hydrogenated amorphous SiC with 42 atomic percent hydrogen (simulated as Si40C44H60), reaction Si-C + HCl → Si-Cl + H-C of one molecule with one Si-C bond, at one 1.89 Å bond picked for a low product, with the attacked Si bonded to 4 C, and the leaving C to 1 H and 3 Si at angles of 84°, 113° and 116° to the bond
functional: r²SCAN+rVV10
remark: the glass is a bond-switching model
zero-point energy correction to the pre-reaction complex energy (relative to the free gas and the empty glass): 0.05 eV
zero-point energy (ZPE) contribution to the transition state energy, referenced to the isolated molecule and the empty glass: -0.03 eV
zero-point energy correction to the reaction energy (relative to the free gas and the empty glass): 0.16 eV